Simulation summary

compound  symmetry  functional  maximum ρλ over the transport axes [×10⁻¹⁶ Ω m²]
Nb2HfSe6  C2/m  r2SCAN+rVV10  266
RhMg4Y  Pmma  r2SCAN meta-GGA  29.4